Within r2SCAN+rVV10, GaBAs₂ (space group #187) is found to have a cell volume per atom of 23 Å3/atom.
Within PBEsol, CuCd₄P₃ (space group #187) (at 1 GPa) is found to have a cell volume per atom of 19 Å3/atom.